[r2SCAN] Ni4Sr3Zn2 (C2/m, monoclinic): electrons per atom (filled shells, Ni 3d) = 9.1, band centre from the Fermi level (filled shells, Ni 3d) = -1.51 eV, electrons per atom (filled shells, Zn 3d) = 10, band centre from the Fermi level (filled shells, Zn 3d) = -7.24 eV
[r2SCAN+rVV10] Na2Np3RbS8 (Cm, monoclinic): net spin moment (with spin-orbit coupling) = 7.64 μB per formula unit
[r2SCAN] BaMgS4Si (P21/m, monoclinic): field gradient Vzz (Ba) = -4.01 ×10²¹ V/m², field gradient's asymmetry (Ba) = 0.50, quadrupole coupling size (Ba) = 22.9 MHz, highest NQR line (Ba) = 11.9 MHz, field gradient Vzz (Mg) = -1.24 ×10²¹ V/m², field gradient's asymmetry (Mg) = 0.71
[r2SCAN] InPd4SnZn2 (P4/mmm, tetragonal): electrons per atom (filled shells, In 5p) = 2.5, band centre from the Fermi level (filled shells, In 5p) = -3.62 eV, electrons per atom (filled shells, Sn 5s) = 1.4, band centre from the Fermi level (filled shells, Sn 5s) = -8.52 eV, electrons per atom (filled shells, Sn 5p) = 3.0, band centre from the Fermi level (filled shells, Sn 5p) = -4.04 eV
[r2SCAN] Ag2Sc7Te2 (Imm2, orthorhombic): bulk modulus = 73 GPa
[r2SCAN] Rh2CrGa (I4/mmm): formation energy = -0.49 eV/atom
[r2SCAN] NiSe2Zr (P2/m, monoclinic): mean Bader basin volume (Ni) = 13.0 Å³, mean Bader basin volume (Zr) = 13.7 Å³, mean Bader basin volume (Se) = 25.4 Å³
[r2SCAN] Cu2ZnInS4 (I-42m): width of hyperbolic range = 0.03 eV, mean interband ε2 from 800 to 2500 nm = 3.3
[r2SCAN+rVV10 shifted to the HSE06 gap] CsS3U (P63/mmc, hexagonal): calculated onset above band gap = 0.02 eV, onset of direct absorption at 10 per μm = 2.46 eV, direct absorption at 589 nm = 0.55 per μm, efficiency of an ideal solar cell 0.5 μm thick by direct absorption = 16.5 %
[r2SCAN] GaMgZr2 (P4/mmm, tetragonal): formation energy = -0.28 eV/atom
[r2SCAN] Sr3Ni2Ge3 (Cmcm): interband ε2 (3 eV) = 8.1, interband ε2 (5 eV) = 6.6
[r2SCAN+U] Cr2CuMnO6 (P1, triclinic): site moments (Cu) = -0.67 μB, site moments (Mn) = 2.76 μB
[r2SCAN] BC3La3 (Cmcm, orthorhombic): field gradient Vzz (B) = -3.17 ×10²¹ V/m², field gradient's asymmetry (B) = 0.07, quadrupole coupling size (B) = 3.11 MHz, highest NQR line (B) = 1.56 MHz
[r2SCAN] Ga2La2Rh (C2/m, monoclinic): volume = 23.5 Å³/atom
[r2SCAN] Ca2Pt4ScSi3 (P-4m2, tetragonal): mean Bader basin volume (Ca) = 13.1 Å³, mean Bader basin volume (Sc) = 10.7 Å³, mean Bader basin volume (Pt) = 25.8 Å³, mean Bader basin volume (Si) = 14.4 Å³
[r2SCAN] PdRhTiZn (I-4m2, tetragonal): quadrupole coupling size (Zn) = 4.15 MHz, highest NQR line (Zn) = 1.24 MHz